DFT results

Chlorine replacing sulfur (Cl_{S}) in SZr2 (P-3m1) (site fraction 1/9) was studied in DFT-LDA, where its density of states N(E) averaged over approximately E_F ± 0.4 eV equals 0.524 states/eV per atom.